Relaxed structures from a DFT study of these cases:
- a 2-atom Fe cluster on α-cristobalite SiO2(101) with 4.9 F per nm²
- a single Fe adatom on α-cristobalite SiO2(101) with 4.9 F per nm²
- a 3-atom Fe cluster on α-cristobalite SiO2(101) with 4.9 F per nm²
- a 4-atom Fe cluster on α-cristobalite SiO2(101) with 4.9 F per nm²
- a 5-atom Fe cluster on α-cristobalite SiO2(101) with 4.9 F per nm²
- a 6-atom Fe cluster on α-cristobalite SiO2(101) with 4.9 F per nm²

They can include metastable forms and reference structures, such as a clean host or a free molecule. Learned potentials proposed many of the starting structures, and made any amorphous part.

A slab (F8FeH8O56Si32, net moment 4 μB), relaxed in r2SCAN+rVV10 with the first 40 atoms held:
105
Lattice="12.8567 0 0 -2.0524 12.6918 0 0 0 26.7" pbc="T T F"
H 7.08 2.814 2
H 3.353 5.987 2
H -0.375 9.16 2
H 8.755 12.333 2
H 1.73 0.184 2.474
H 10.859 3.357 2.474
H 7.132 6.53 2.474
H 3.405 9.703 2.474
O 5.86 1.102 3.332
O 2.133 4.275 3.332
O 11.262 7.448 3.332
O 7.535 10.621 3.332
Si 6.589 2.542 3.355
Si 2.862 5.715 3.355
Si -0.866 8.888 3.355
Si 8.264 12.061 3.355
Si 2.254 0.294 3.843
O 9.267 0.518 3.774
Si 11.383 3.467 3.843
O 5.539 3.691 3.774
Si 7.656 6.64 3.843
O 1.812 6.864 3.774
Si 3.929 9.813 3.843
O 10.941 10.037 3.774
O 0 2.816 3.898
O 9.129 5.989 3.898
O 5.402 9.162 3.898
O 1.675 12.335 3.898
Si 5.232 0.017 4.345
O 2.383 1.84 4.29
Si 1.505 3.19 4.345
O 11.512 5.013 4.29
Si 10.634 6.363 4.345
O 7.785 8.186 4.29
Si 6.907 9.536 4.345
O 4.058 11.359 4.29
O 7.806 2.578 4.414
O 4.078 5.75 4.414
O 0.351 8.923 4.414
O 9.48 12.096 4.414
Si 9.104 1.718 4.846
Si 5.376 4.891 4.846
Si 1.649 8.065 4.845
Si 10.778 11.237 4.846
O 10.408 2.674 4.867
O 6.68 5.846 4.866
O 2.953 9.02 4.866
O -0.774 12.193 4.866
O 5.261 0.648 5.833
O 1.536 3.82 5.833
O 10.668 6.992 5.834
O 6.939 10.165 5.834
O 8.903 1.123 6.331
O 5.174 4.297 6.331
O 1.446 7.473 6.33
O 10.578 10.643 6.332
Si 4.707 0.377 7.324
O 0.241 2.115 7.321
Si 0.986 3.548 7.325
O 9.37 5.284 7.317
Si 10.112 6.719 7.324
O 5.654 8.452 7.326
Si 6.387 9.892 7.325
O 1.914 11.633 7.32
O 3.66 1.531 7.735
O -0.062 4.706 7.732
O 9.069 7.88 7.731
O 5.341 11.05 7.732
Si 9.516 1.277 7.82
Si 5.789 4.444 7.821
Si 2.065 7.629 7.817
Si -1.664 10.797 7.821
O 10.987 0.617 7.886
O 7.262 3.787 7.877
O 3.536 6.971 7.869
O -0.194 10.135 7.885
O 9.665 2.833 8.231
O 5.934 5.999 8.237
O 2.212 9.183 8.23
O -1.519 12.352 8.232
Si 12.495 0.993 8.307
Si 8.767 4.164 8.304
Si 5.04 7.333 8.309
Si 1.313 10.513 8.308
O 5.926 0.415 8.382
O 2.201 3.59 8.385
O 11.323 6.752 8.391
O 7.605 9.937 8.384
O 8.532 0.507 8.834
Si 3.502 2.735 8.803
O 4.818 3.658 8.833
Si -0.222 5.911 8.794
O 1.074 6.861 8.828
Si 8.907 9.084 8.796
O 10.209 10.026 8.836
Si 5.176 12.256 8.795
F 12.526 1.555 9.775
F 8.8 4.727 9.772
F 5.085 7.904 9.778
F 1.345 11.075 9.775
F 3.287 2.141 10.236
F -0.413 5.323 10.236
F 8.695 8.493 10.232
F 4.968 11.668 10.232
Fe 3.109 5.897 11.549

A slab (F8FeH8O56Si32, net moment 4 μB), relaxed in r2SCAN+rVV10 with the first 40 atoms held:
105
Lattice="12.8567 0 0 -2.0524 12.6918 0 0 0 26.7" pbc="T T F"
H 7.08 2.814 2
H 3.353 5.987 2
H -0.375 9.16 2
H 8.755 12.333 2
H 1.73 0.184 2.474
H 10.859 3.357 2.474
H 7.132 6.53 2.474
H 3.405 9.703 2.474
O 5.86 1.102 3.332
O 2.133 4.275 3.332
O 11.262 7.448 3.332
O 7.535 10.621 3.332
Si 6.589 2.542 3.355
Si 2.862 5.715 3.355
Si -0.866 8.888 3.355
Si 8.264 12.061 3.355
Si 2.254 0.294 3.843
O 9.267 0.518 3.774
Si 11.383 3.467 3.843
O 5.539 3.691 3.774
Si 7.656 6.64 3.843
O 1.812 6.864 3.774
Si 3.929 9.813 3.843
O 10.941 10.037 3.774
O 0 2.816 3.898
O 9.129 5.989 3.898
O 5.402 9.162 3.898
O 1.675 12.335 3.898
Si 5.232 0.017 4.345
O 2.383 1.84 4.29
Si 1.505 3.19 4.345
O 11.512 5.013 4.29
Si 10.634 6.363 4.345
O 7.785 8.186 4.29
Si 6.907 9.536 4.345
O 4.058 11.359 4.29
O 7.806 2.578 4.414
O 4.078 5.75 4.414
O 0.351 8.923 4.414
O 9.48 12.096 4.414
Si 9.104 1.719 4.845
Si 5.376 4.892 4.845
Si 1.649 8.065 4.845
Si 10.779 11.238 4.844
O 10.407 2.674 4.865
O 6.68 5.847 4.865
O 2.953 9.02 4.865
O -0.774 12.193 4.864
O 5.264 0.647 5.833
O 1.532 3.82 5.833
O 10.665 6.992 5.833
O 6.939 10.164 5.834
O 8.903 1.126 6.331
O 5.177 4.298 6.33
O 1.449 7.471 6.33
O 10.577 10.647 6.329
Si 4.715 0.375 7.324
O 0.241 2.117 7.329
Si 0.984 3.551 7.326
O 9.376 5.285 7.323
Si 10.117 6.72 7.324
O 5.644 8.458 7.319
Si 6.386 9.892 7.324
O 1.926 11.63 7.324
O 3.671 1.533 7.733
O -0.059 4.708 7.739
O 9.069 7.876 7.734
O 5.344 11.052 7.733
Si 9.517 1.279 7.82
Si 5.791 4.452 7.819
Si 2.064 7.622 7.819
Si -1.663 10.804 7.816
O 10.988 0.62 7.884
O 7.261 3.793 7.883
O 3.535 6.963 7.88
O -0.19 10.149 7.868
O 9.661 2.833 8.233
O 5.936 6.007 8.23
O 2.21 9.177 8.23
O -1.519 12.357 8.231
Si 12.493 0.995 8.312
Si 8.768 4.166 8.308
Si 5.04 7.338 8.306
Si 1.315 10.508 8.305
O 5.933 0.417 8.381
O 2.205 3.59 8.379
O 11.333 6.763 8.381
O 7.599 9.926 8.386
O 8.536 0.506 8.834
Si 3.506 2.739 8.795
O 4.809 3.68 8.833
Si -0.221 5.915 8.803
O 1.091 6.841 8.832
Si 8.909 9.083 8.792
O 10.206 10.031 8.824
Si 5.181 12.257 8.795
F 12.522 1.551 9.781
F 8.799 4.727 9.776
F 5.074 7.899 9.773
F 1.362 11.077 9.775
F 3.296 2.151 10.231
F -0.436 5.325 10.237
F 8.718 8.501 10.235
F 4.969 11.67 10.231
Fe -0.46 9.095 11.503

A slab (F8FeH8O56Si32, net moment 4 μB), relaxed in r2SCAN+rVV10 with the first 40 atoms held:
105
Lattice="12.8567 0 0 -2.0524 12.6918 0 0 0 26.7" pbc="T T F"
H 7.08 2.814 2
H 3.353 5.987 2
H -0.375 9.16 2
H 8.755 12.333 2
H 1.73 0.184 2.474
H 10.859 3.357 2.474
H 7.132 6.53 2.474
H 3.405 9.703 2.474
O 5.86 1.102 3.332
O 2.133 4.275 3.332
O 11.262 7.448 3.332
O 7.535 10.621 3.332
Si 6.589 2.542 3.355
Si 2.862 5.715 3.355
Si -0.866 8.888 3.355
Si 8.264 12.061 3.355
Si 2.254 0.294 3.843
O 9.267 0.518 3.774
Si 11.383 3.467 3.843
O 5.539 3.691 3.774
Si 7.656 6.64 3.843
O 1.812 6.864 3.774
Si 3.929 9.813 3.843
O 10.941 10.037 3.774
O 0 2.816 3.898
O 9.129 5.989 3.898
O 5.402 9.162 3.898
O 1.675 12.335 3.898
Si 5.232 0.017 4.345
O 2.383 1.84 4.29
Si 1.505 3.19 4.345
O 11.512 5.013 4.29
Si 10.634 6.363 4.345
O 7.785 8.186 4.29
Si 6.907 9.536 4.345
O 4.058 11.359 4.29
O 7.806 2.578 4.414
O 4.078 5.75 4.414
O 0.351 8.923 4.414
O 9.48 12.096 4.414
Si 9.104 1.719 4.845
Si 5.376 4.892 4.845
Si 1.649 8.065 4.846
Si 10.778 11.238 4.845
O 10.408 2.674 4.866
O 6.68 5.846 4.865
O 2.953 9.02 4.865
O -0.774 12.193 4.865
O 5.263 0.647 5.832
O 1.538 3.821 5.833
O 10.666 6.991 5.834
O 6.934 10.167 5.833
O 8.904 1.124 6.329
O 5.173 4.3 6.331
O 1.45 7.47 6.331
O 10.58 10.643 6.331
Si 4.719 0.373 7.326
O 0.258 2.107 7.323
Si 0.993 3.546 7.325
O 9.386 5.277 7.329
Si 10.12 6.716 7.326
O 5.653 8.451 7.32
Si 6.388 9.889 7.326
O 1.925 11.629 7.325
O 3.673 1.527 7.74
O -0.054 4.701 7.738
O 9.073 7.87 7.738
O 5.336 11.036 7.748
Si 9.525 1.267 7.816
Si 5.792 4.45 7.817
Si 2.067 7.623 7.819
Si -1.66 10.794 7.819
O 11 0.617 7.868
O 7.265 3.794 7.862
O 3.537 6.962 7.882
O -0.189 10.134 7.88
O 9.665 2.821 8.235
O 5.94 6.003 8.235
O 2.211 9.176 8.233
O -1.513 12.347 8.235
Si 12.503 0.989 8.305
Si 8.769 4.152 8.301
Si 5.044 7.335 8.308
Si 1.317 10.509 8.308
O 5.941 0.414 8.378
O 2.21 3.588 8.383
O 11.339 6.76 8.382
O 7.609 9.93 8.379
O 8.558 0.474 8.826
Si 3.512 2.736 8.799
O 4.812 3.679 8.832
Si -0.216 5.908 8.798
O 1.086 6.85 8.835
Si 8.911 9.08 8.796
O 10.215 10.019 8.832
Si 5.186 12.251 8.802
F 12.526 1.55 9.773
F 8.803 4.719 9.775
F 5.075 7.899 9.774
F 1.345 11.068 9.776
F 3.301 2.153 10.237
F -0.429 5.324 10.235
F 8.701 8.495 10.233
F 4.968 11.677 10.243
Fe 7.249 2.863 11.549

A slab (F8FeH8O56Si32, net moment 4 μB), relaxed in r2SCAN+rVV10 with the first 40 atoms held:
105
Lattice="12.8567 0 0 -2.0524 12.6918 0 0 0 26.7" pbc="T T F"
H 7.08 2.814 2
H 3.353 5.987 2
H -0.375 9.16 2
H 8.755 12.333 2
H 1.73 0.184 2.474
H 10.859 3.357 2.474
H 7.132 6.53 2.474
H 3.405 9.703 2.474
O 5.86 1.102 3.332
O 2.133 4.275 3.332
O 11.262 7.448 3.332
O 7.535 10.621 3.332
Si 6.589 2.542 3.355
Si 2.862 5.715 3.355
Si -0.866 8.888 3.355
Si 8.264 12.061 3.355
Si 2.254 0.294 3.843
O 9.267 0.518 3.774
Si 11.383 3.467 3.843
O 5.539 3.691 3.774
Si 7.656 6.64 3.843
O 1.812 6.864 3.774
Si 3.929 9.813 3.843
O 10.941 10.037 3.774
O 0 2.816 3.898
O 9.129 5.989 3.898
O 5.402 9.162 3.898
O 1.675 12.335 3.898
Si 5.232 0.017 4.345
O 2.383 1.84 4.29
Si 1.505 3.19 4.345
O 11.512 5.013 4.29
Si 10.634 6.363 4.345
O 7.785 8.186 4.29
Si 6.907 9.536 4.345
O 4.058 11.359 4.29
O 7.806 2.578 4.414
O 4.078 5.75 4.414
O 0.351 8.923 4.414
O 9.48 12.096 4.414
Si 9.104 1.719 4.845
Si 5.376 4.892 4.845
Si 1.649 8.065 4.846
Si 10.778 11.238 4.846
O 10.407 2.674 4.866
O 6.68 5.846 4.866
O 2.953 9.02 4.866
O -0.774 12.193 4.865
O 5.263 0.647 5.832
O 1.538 3.821 5.833
O 10.666 6.99 5.834
O 6.935 10.168 5.833
O 8.902 1.123 6.329
O 5.171 4.3 6.33
O 1.45 7.47 6.331
O 10.579 10.643 6.331
Si 4.718 0.371 7.325
O 0.254 2.106 7.32
Si 0.991 3.544 7.324
O 9.387 5.275 7.331
Si 10.121 6.715 7.327
O 5.653 8.448 7.318
Si 6.387 9.888 7.324
O 1.925 11.626 7.324
O 3.671 1.524 7.74
O -0.056 4.699 7.738
O 9.072 7.868 7.739
O 5.335 11.034 7.746
Si 9.522 1.265 7.816
Si 5.791 4.45 7.817
Si 2.067 7.621 7.819
Si -1.661 10.793 7.819
O 10.996 0.614 7.87
O 7.264 3.793 7.861
O 3.537 6.96 7.883
O -0.19 10.133 7.881
O 9.662 2.819 8.239
O 5.94 6.002 8.238
O 2.211 9.174 8.236
O -1.515 12.346 8.237
Si 12.5 0.988 8.304
Si 8.768 4.151 8.302
Si 5.044 7.334 8.307
Si 1.316 10.508 8.308
O 5.938 0.414 8.379
O 2.205 3.583 8.385
O 11.338 6.76 8.383
O 7.607 9.929 8.38
O 8.555 0.474 8.827
Si 3.51 2.734 8.798
O 4.81 3.678 8.829
Si -0.216 5.907 8.797
O 1.087 6.847 8.835
Si 8.91 9.079 8.795
O 10.214 10.019 8.832
Si 5.183 12.249 8.801
F 12.524 1.552 9.771
F 8.799 4.718 9.777
F 5.076 7.901 9.773
F 1.346 11.069 9.775
F 3.305 2.152 10.238
F -0.43 5.322 10.235
F 8.699 8.494 10.233
F 4.966 11.673 10.242
Fe 7.268 2.92 11.584

A slab (F8FeH8O56Si32, net moment 4 μB), relaxed in r2SCAN+rVV10 with the first 40 atoms held:
105
Lattice="12.8567 0 0 -2.0524 12.6918 0 0 0 26.7" pbc="T T F"
H 7.08 2.814 2
H 3.353 5.987 2
H -0.375 9.16 2
H 8.755 12.333 2
H 1.73 0.184 2.474
H 10.859 3.357 2.474
H 7.132 6.53 2.474
H 3.405 9.703 2.474
O 5.86 1.102 3.332
O 2.133 4.275 3.332
O 11.262 7.448 3.332
O 7.535 10.621 3.332
Si 6.589 2.542 3.355
Si 2.862 5.715 3.355
Si -0.866 8.888 3.355
Si 8.264 12.061 3.355
Si 2.254 0.294 3.843
O 9.267 0.518 3.774
Si 11.383 3.467 3.843
O 5.539 3.691 3.774
Si 7.656 6.64 3.843
O 1.812 6.864 3.774
Si 3.929 9.813 3.843
O 10.941 10.037 3.774
O 0 2.816 3.898
O 9.129 5.989 3.898
O 5.402 9.162 3.898
O 1.675 12.335 3.898
Si 5.232 0.017 4.345
O 2.383 1.84 4.29
Si 1.505 3.19 4.345
O 11.512 5.013 4.29
Si 10.634 6.363 4.345
O 7.785 8.186 4.29
Si 6.907 9.536 4.345
O 4.058 11.359 4.29
O 7.806 2.578 4.414
O 4.078 5.75 4.414
O 0.351 8.923 4.414
O 9.48 12.096 4.414
Si 9.104 1.719 4.846
Si 5.376 4.892 4.846
Si 1.649 8.065 4.845
Si 10.778 11.238 4.846
O 10.408 2.674 4.866
O 6.68 5.847 4.866
O 2.954 9.02 4.866
O -0.774 12.193 4.866
O 5.26 0.649 5.833
O 1.536 3.821 5.833
O 10.667 6.993 5.833
O 6.939 10.164 5.834
O 8.904 1.123 6.331
O 5.174 4.297 6.33
O 1.445 7.473 6.33
O 10.579 10.643 6.332
Si 4.712 0.372 7.325
O 0.25 2.109 7.323
Si 0.99 3.545 7.325
O 9.38 5.28 7.319
Si 10.118 6.717 7.325
O 5.661 8.449 7.33
Si 6.393 9.889 7.327
O 1.924 11.625 7.319
O 3.661 1.52 7.744
O -0.058 4.699 7.738
O 9.072 7.873 7.736
O 5.344 11.043 7.738
Si 9.52 1.274 7.819
Si 5.794 4.44 7.818
Si 2.066 7.625 7.816
Si -1.661 10.794 7.82
O 10.992 0.614 7.881
O 7.268 3.786 7.869
O 3.538 6.968 7.861
O -0.19 10.133 7.882
O 9.667 2.828 8.235
O 5.935 5.993 8.24
O 2.214 9.177 8.235
O -1.516 12.348 8.235
Si 12.498 0.99 8.308
Si 8.771 4.161 8.304
Si 5.042 7.327 8.305
Si 1.316 10.509 8.307
O 5.932 0.412 8.379
O 2.21 3.589 8.38
O 11.332 6.755 8.387
O 7.611 9.936 8.383
O 8.539 0.5 8.833
Si 3.507 2.732 8.803
O 4.826 3.65 8.83
Si -0.218 5.908 8.796
O 1.08 6.854 8.827
Si 8.912 9.081 8.797
O 10.216 10.021 8.835
Si 5.181 12.253 8.796
F 12.527 1.55 9.776
F 8.795 4.724 9.771
F 5.077 7.895 9.777
F 1.347 11.073 9.774
F 3.289 2.15 10.24
F -0.417 5.326 10.238
F 8.699 8.495 10.235
F 4.971 11.668 10.234
Fe 3.331 6.031 11.565

A slab (F8FeH8O56Si32, net moment 4 μB), relaxed in PBEsol with the first 40 atoms held:
105
Lattice="12.8567 0 0 -2.0524 12.6918 0 0 0 26.7" pbc="T T F"
H 7.08 2.814 2
H 3.353 5.987 2
H -0.375 9.16 2
H 8.755 12.333 2
H 1.73 0.184 2.474
H 10.859 3.357 2.474
H 7.132 6.53 2.474
H 3.405 9.703 2.474
O 5.86 1.102 3.332
O 2.133 4.275 3.332
O 11.262 7.448 3.332
O 7.535 10.621 3.332
Si 6.589 2.542 3.355
Si 2.862 5.715 3.355
Si -0.866 8.888 3.355
Si 8.264 12.061 3.355
Si 2.254 0.294 3.843
O 9.267 0.518 3.774
Si 11.383 3.467 3.843
O 5.539 3.691 3.774
Si 7.656 6.64 3.843
O 1.812 6.864 3.774
Si 3.929 9.813 3.843
O 10.941 10.037 3.774
O 0 2.816 3.898
O 9.129 5.989 3.898
O 5.402 9.162 3.898
O 1.675 12.335 3.898
Si 5.232 0.017 4.345
O 2.383 1.84 4.29
Si 1.505 3.19 4.345
O 11.512 5.013 4.29
Si 10.634 6.363 4.345
O 7.785 8.186 4.29
Si 6.907 9.536 4.345
O 4.058 11.359 4.29
O 7.806 2.578 4.414
O 4.078 5.75 4.414
O 0.351 8.923 4.414
O 9.48 12.096 4.414
Si 9.106 1.718 4.858
O 10.414 2.675 4.883
Si 5.379 4.891 4.858
O 6.687 5.848 4.882
Si 1.652 8.064 4.858
O 2.959 9.022 4.882
Si 10.781 11.237 4.858
O -0.768 12.194 4.882
O 5.262 0.641 5.845
O 1.537 3.814 5.845
O 10.663 6.982 5.847
O 6.934 10.162 5.845
O 8.904 1.129 6.354
O 5.173 4.306 6.355
O 1.451 7.475 6.355
O 10.581 10.648 6.354
Si 0.995 3.552 7.349
Si 6.392 9.897 7.349
Si 4.723 0.379 7.35
O 0.251 2.114 7.368
O 9.385 5.282 7.386
Si 10.125 6.722 7.353
O 5.651 8.457 7.366
O 1.923 11.633 7.373
Si 9.527 1.275 7.848
O 3.671 1.541 7.757
Si 5.797 4.458 7.849
O -0.055 4.716 7.755
O 9.073 7.886 7.757
Si -1.656 10.801 7.85
O 5.337 11.053 7.763
O 11 0.603 7.905
O 7.269 3.783 7.896
O 3.541 6.95 7.916
Si 2.072 7.629 7.85
O -0.187 10.123 7.916
O 9.686 2.829 8.284
O 5.96 6.011 8.281
O 2.231 9.183 8.28
O -1.494 12.355 8.28
O 5.945 0.44 8.411
Si 12.501 0.991 8.359
O 2.211 3.609 8.417
Si 8.769 4.153 8.364
O 11.347 6.788 8.414
Si 5.045 7.338 8.362
O 7.614 9.956 8.411
Si 1.317 10.511 8.363
Si 3.514 2.744 8.832
Si -0.213 5.918 8.831
Si 8.913 9.09 8.83
Si 5.187 12.261 8.836
O 8.563 0.491 8.878
O 4.819 3.691 8.88
O 1.096 6.86 8.884
O 10.222 10.034 8.881
F 12.516 1.539 9.84
F 5.066 7.89 9.841
F 1.336 11.057 9.845
F 8.798 4.716 9.85
F 3.3 2.156 10.277
F -0.434 5.328 10.275
F 8.696 8.502 10.275
F 4.961 11.678 10.281
Fe 7.295 2.951 11.617

A slab (F8FeH8O56Si32, net moment 4 μB), relaxed in rev-vdW-DF2 with the first 40 atoms held:
105
Lattice="12.8567 0 0 -2.0524 12.6918 0 0 0 26.7" pbc="T T F"
H 7.08 2.814 2
H 3.353 5.987 2
H -0.375 9.16 2
H 8.755 12.333 2
H 1.73 0.184 2.474
H 10.859 3.357 2.474
H 7.132 6.53 2.474
H 3.405 9.703 2.474
O 5.86 1.102 3.332
O 2.133 4.275 3.332
O 11.262 7.448 3.332
O 7.535 10.621 3.332
Si 6.589 2.542 3.355
Si 2.862 5.715 3.355
Si -0.866 8.888 3.355
Si 8.264 12.061 3.355
Si 2.254 0.294 3.843
O 9.267 0.518 3.774
Si 11.383 3.467 3.843
O 5.539 3.691 3.774
Si 7.656 6.64 3.843
O 1.812 6.864 3.774
Si 3.929 9.813 3.843
O 10.941 10.037 3.774
O 0 2.816 3.898
O 9.129 5.989 3.898
O 5.402 9.162 3.898
O 1.675 12.335 3.898
Si 5.232 0.017 4.345
O 2.383 1.84 4.29
Si 1.505 3.19 4.345
O 11.512 5.013 4.29
Si 10.634 6.363 4.345
O 7.785 8.186 4.29
Si 6.907 9.536 4.345
O 4.058 11.359 4.29
O 7.806 2.578 4.414
O 4.078 5.75 4.414
O 0.351 8.923 4.414
O 9.48 12.096 4.414
Si 9.105 1.715 4.864
O 10.416 2.675 4.893
Si 5.377 4.888 4.864
O 6.688 5.847 4.892
Si 1.65 8.06 4.865
O 2.961 9.021 4.892
Si 10.78 11.234 4.865
O -0.767 12.194 4.892
O 5.263 0.654 5.844
O 1.538 3.827 5.845
O 10.665 6.996 5.846
O 6.935 10.173 5.845
O 8.892 1.11 6.355
O 5.161 4.287 6.355
O 1.441 7.457 6.357
O 10.57 10.63 6.357
Si 4.704 0.376 7.342
O 0.242 2.098 7.336
Si 0.976 3.548 7.341
O 9.377 5.267 7.348
Si 10.107 6.72 7.344
O 5.643 8.44 7.335
Si 6.373 9.892 7.342
O 1.915 11.618 7.34
O -0.089 4.705 7.748
O 9.04 7.875 7.749
O 3.638 1.53 7.751
O 5.303 11.04 7.756
O 10.998 0.572 7.903
Si 9.523 1.249 7.851
O 7.266 3.751 7.893
Si 5.792 4.433 7.851
O 3.539 6.919 7.916
Si 2.068 7.605 7.854
O -0.189 10.092 7.915
Si -1.66 10.777 7.854
Si 12.504 0.976 8.342
O 9.691 2.81 8.276
Si 8.772 4.139 8.34
O 5.968 5.992 8.276
Si 5.049 7.322 8.345
O 2.239 9.165 8.275
Si 1.321 10.495 8.346
O -1.486 12.338 8.275
O 5.919 0.435 8.418
O 2.185 3.604 8.424
O 11.32 6.783 8.422
O 7.588 9.95 8.419
Si 3.488 2.732 8.835
Si -0.238 5.905 8.835
Si 8.888 9.077 8.834
Si 5.162 12.248 8.839
O 8.547 0.471 8.879
O 4.804 3.672 8.881
O 1.08 6.841 8.887
O 10.207 10.014 8.884
F 12.524 1.549 9.82
F 8.799 4.714 9.827
F 5.077 7.897 9.822
F 1.347 11.066 9.825
F 3.274 2.131 10.281
F -0.461 5.302 10.278
F 8.669 8.474 10.278
F 4.935 11.652 10.284
Fe 7.309 2.995 11.796

A slab (F8Fe2H8O56Si32, net moment 6 μB), relaxed in r2SCAN+rVV10 with the first 40 atoms held:
106
Lattice="12.8567 0 0 -2.0524 12.6918 0 0 0 26.7" pbc="T T F"
H 7.08 2.814 2
H 3.353 5.987 2
H -0.375 9.16 2
H 8.755 12.333 2
H 1.73 0.184 2.474
H 10.859 3.357 2.474
H 7.132 6.53 2.474
H 3.405 9.703 2.474
O 5.86 1.102 3.332
O 2.133 4.275 3.332
O 11.262 7.448 3.332
O 7.535 10.621 3.332
Si 6.589 2.542 3.355
Si 2.862 5.715 3.355
Si -0.866 8.888 3.355
Si 8.264 12.061 3.355
Si 2.254 0.294 3.843
O 9.267 0.518 3.774
Si 11.383 3.467 3.843
O 5.539 3.691 3.774
Si 7.656 6.64 3.843
O 1.812 6.864 3.774
Si 3.929 9.813 3.843
O 10.941 10.037 3.774
O 0 2.816 3.898
O 9.129 5.989 3.898
O 5.402 9.162 3.898
O 1.675 12.335 3.898
Si 5.232 0.017 4.345
O 2.383 1.84 4.29
Si 1.505 3.19 4.345
O 11.512 5.013 4.29
Si 10.634 6.363 4.345
O 7.785 8.186 4.29
Si 6.907 9.536 4.345
O 4.058 11.359 4.29
O 7.806 2.578 4.414
O 4.078 5.75 4.414
O 0.351 8.923 4.414
O 9.48 12.096 4.414
Si 9.102 1.718 4.846
Si 5.376 4.895 4.849
Si 1.644 8.068 4.838
O 10.407 2.672 4.868
O 6.682 5.849 4.867
O 2.961 9.006 4.865
Si 10.785 11.231 4.853
O -0.781 12.203 4.862
O 5.255 0.635 5.837
O 1.537 3.83 5.831
O 10.661 6.992 5.833
O 6.961 10.175 5.828
O 8.879 1.138 6.338
O 1.385 7.467 6.31
O 10.655 10.586 6.326
O 5.18 4.353 6.358
Si 4.7 0.372 7.334
O 0.194 2.158 7.309
Si 0.97 3.573 7.318
O 9.366 5.311 7.35
Si 10.113 6.744 7.327
O 5.643 8.473 7.299
Si 6.394 9.908 7.306
O 1.959 11.623 7.409
O 3.685 1.572 7.713
O -0.056 4.751 7.724
O 9.069 7.909 7.727
O 5.332 11.061 7.691
Si 9.496 1.296 7.825
O 3.489 6.953 7.784
Si 2.022 7.662 7.774
Si -1.594 10.791 7.823
O 10.963 0.645 7.88
O 7.234 3.865 7.947
Si 5.757 4.502 7.861
O -0.131 10.158 8.015
O -1.548 12.374 8.129
Si 4.961 7.374 8.247
O 2.258 9.206 8.168
Si 12.482 1.002 8.273
O 9.615 2.847 8.254
Si 8.755 4.201 8.341
O 5.872 6.059 8.326
O 5.949 0.475 8.375
O 2.173 3.588 8.393
O 11.325 6.794 8.391
O 7.588 9.948 8.388
Si 1.337 10.663 8.614
Si 5.169 12.271 8.747
O 8.536 0.492 8.848
Si 3.487 2.747 8.794
Si -0.22 5.95 8.792
O 1.078 6.899 8.836
Si 8.92 9.121 8.784
O 10.215 10.064 8.826
O 4.77 3.72 8.858
F 0.708 12.028 9.544
F 4.824 8.075 9.689
F 12.539 1.525 9.758
F 8.824 4.754 9.812
Fe 3.101 9.807 10.012
F 3.292 2.162 10.237
F -0.423 5.357 10.23
F 8.703 8.535 10.225
F 4.948 11.578 10.161
Fe 1.446 10.764 11.028

A slab (F8Fe2H8O56Si32, net moment 6 μB), relaxed in r2SCAN+rVV10 with the first 40 atoms held:
106
Lattice="12.8567 0 0 -2.0524 12.6918 0 0 0 26.7" pbc="T T F"
H 7.08 2.814 2
H 3.353 5.987 2
H -0.375 9.16 2
H 8.755 12.333 2
H 1.73 0.184 2.474
H 10.859 3.357 2.474
H 7.132 6.53 2.474
H 3.405 9.703 2.474
O 5.86 1.102 3.332
O 2.133 4.275 3.332
O 11.262 7.448 3.332
O 7.535 10.621 3.332
Si 6.589 2.542 3.355
Si 2.862 5.715 3.355
Si -0.866 8.888 3.355
Si 8.264 12.061 3.355
Si 2.254 0.294 3.843
O 9.267 0.518 3.774
Si 11.383 3.467 3.843
O 5.539 3.691 3.774
Si 7.656 6.64 3.843
O 1.812 6.864 3.774
Si 3.929 9.813 3.843
O 10.941 10.037 3.774
O 0 2.816 3.898
O 9.129 5.989 3.898
O 5.402 9.162 3.898
O 1.675 12.335 3.898
Si 5.232 0.017 4.345
O 2.383 1.84 4.29
Si 1.505 3.19 4.345
O 11.512 5.013 4.29
Si 10.634 6.363 4.345
O 7.785 8.186 4.29
Si 6.907 9.536 4.345
O 4.058 11.359 4.29
O 7.806 2.578 4.414
O 4.078 5.75 4.414
O 0.351 8.923 4.414
O 9.48 12.096 4.414
Si 5.378 4.896 4.845
Si 1.65 8.066 4.845
Si 10.774 11.239 4.842
Si 9.1 1.715 4.852
O 10.406 2.67 4.864
O 6.682 5.848 4.864
O 2.954 9.018 4.865
O -0.775 12.189 4.865
O 5.26 0.632 5.84
O 1.528 3.811 5.838
O 10.662 6.993 5.834
O 7.001 10.17 5.813
O 8.876 1.131 6.337
O 1.463 7.468 6.334
O 10.535 10.657 6.327
O 5.176 4.358 6.353
O 0.201 2.114 7.322
Si 0.956 3.542 7.32
O 9.357 5.287 7.317
Si 10.099 6.721 7.318
O 5.6 8.563 7.312
Si 6.389 9.988 7.284
Si 4.744 0.412 7.357
O 1.895 11.696 7.406
O 5.417 11.218 7.565
O 3.716 1.613 7.714
O -0.092 4.703 7.717
O 9.05 7.875 7.729
Si 9.449 1.269 7.84
Si 2.019 7.655 7.84
O -0.221 10.174 7.822
Si -1.695 10.81 7.807
O 10.934 0.625 7.905
Si 5.757 4.54 7.85
O 7.218 3.872 7.954
O 3.513 7.048 7.974
O 9.605 2.833 8.242
O -1.574 12.36 8.246
Si 12.442 1.001 8.308
Si 8.75 4.186 8.323
O 5.908 6.105 8.265
Si 5.028 7.446 8.303
O 2.114 9.198 8.264
Si 1.26 10.557 8.341
O 5.952 0.474 8.416
O 2.155 3.584 8.397
O 11.305 6.758 8.389
O 7.596 9.952 8.362
Si 3.498 2.786 8.792
Si -0.25 5.9 8.787
O 1.053 6.838 8.834
Si 8.889 9.092 8.775
O 10.201 10.015 8.831
O 8.486 0.515 8.89
O 4.746 3.802 8.859
Si 5.02 12.072 8.927
F 3.832 10.889 9.471
F 12.476 1.566 9.778
F 8.84 4.758 9.788
F 5.124 8.075 9.78
F 1.133 11.064 9.823
F 3.314 2.179 10.227
F -0.457 5.303 10.222
F 8.64 8.514 10.215
Fe 5.438 10.349 10.691
Fe 6.377 12.328 10.752
